Ni2Ga2Si (P-3m1, No. 164); DFT-r2SCAN; silicon 3p occupation number per atom 2.8; occupied Si 3p band center relative to the Fermi level -5.05 eV